First-principles data

At the rev-vdW-DF2 level, a parallel bilayer of BN sliding from Ab Bc to Ab Ca stacking (under a vertical pressure of 2 GPa, sites lettered from the bottom, anions in capitals) (remark: not checked against measurements; this method probably binds layers somewhat too strongly) shows an activation energy for interlayer sliding of 6.67 meV per unit cell and a sliding barrier per area ΔE/A of 1.224 meV/Å².
According to r2SCAN+rVV10, monolayer MgCl₂ sliding on monolayer HfS₂ from the antiparallel AbC AcB to the antiparallel AbC BaC configuration (stacking sequence read from the bottom up, capital letters denote anions, lattice-matched by strain) (remark: not checked against measurements) has a sliding energy barrier from AbC AcB stacking of 13.95 meV per unit cell, an Eb per area for sliding from AbC AcB stacking order of 1.228 meV/Å², a sliding energy barrier from AbC BaC stacking of 7.74 meV per unit cell and a peak interlayer shear stress out of AbC AcB stacking of 275 MPa.
At the optB86b-vdW level, a bilayer of α-In2Se3-type Al2Te3 (fourfold side down) on α-In2Se3-type Al2Te3 (fourfold side up) sliding from AcBbA BaAcB to AcBbA CbBaC stacking (stacking order: bottom → top, anions: uppercase) (remark: not checked against measurements; sensitive to the choice of valence shells; a change to the β form may be easier than sliding) shows a sliding barrier (out of AcBbA CbBaC stacking) of 22.62 meV per unit cell, a sliding barrier per area (out of AcBbA CbBaC stacking) of 1.562 meV/Å² and a sliding barrier (out of AcBbA BaAcB stacking) of 16.62 meV per unit cell.